Task: estimate the rVV10 result for an ultrathin sheet of monoclinic BiSbSe2Te (space group P2_1/m, monoclinic) (1L).
Answer: electron affinity 5.00 eV

Q: What does HSE06 give for the (001) surface of Cs2ZrCl4Br2 (space group C2/m) (12.2 Å film)?
A: The electron affinity is 2.75 eV.

Task: estimate the r²SCAN+D3(BJ) result for an ultrathin sheet of rhombohedral NbPo2H (space group R3m, rhombohedral) (1L).
Answer: electron affinity 3.34 eV

Q: What does HISS+SOC give for a (001)-oriented orthorhombic Cs2PdH2 surface (space group Pnnm, orthorhombic) (8.1 Å thick)?
A: The electron affinity is 1.15 eV.